Simulation summary

crystal, space group, system, functional, E_vac − E_CBM [eV]
ZnWO4, P2/c, "(010) surface, 11.6 Å film", GGA-PBEsol, 4.40